crystal	symmetry	theory	κL (Slack, 300 K) [W/mK]
SnK₂As₂S₆	#147	Slack's formula on r²SCAN+rVV10's elastic constants	2.2